First-principles data

r²SCAN+rVV10 run on rhombohedral SmAgSe2 (samarium silver selenide) [R-3m, #166] (remark: 4f moments left out) finished: magnetization M = 0.00 μ_B/atom
r²SCAN+rVV10 run on monoclinic BiClO2Sr [P21/m, #11] finished: magnetization M = 0.00 μ_B/atom
DFT (PBE) run on tetragonal La2O2Sb [I4/mmm, #139] finished: magnetization M = 0.00 μ_B/atom
DFT (r2SCAN) run on Pd2GaSn [P21] finished: magnetization M = 0.00 μ_B/atom
DFT (PBE) run on cubic LaRu3C (lanthanum ruthenium carbide) [Pm-3m, #221] finished: magnetization M = 0.00 μ_B/atom
DFT (PBE) run on trigonal Mn2O6Te [P-31c, #163] finished: magnetization M = 0.00 μ_B/atom
DFT (PBE) run on NaNbO3 [R-3c] finished: magnetization M = 0.00 μ_B/atom
r²SCAN+U+rVV10 run on Mn2IBrCl2 [R3m] finished: magnetization M = 0.00 μ_B/atom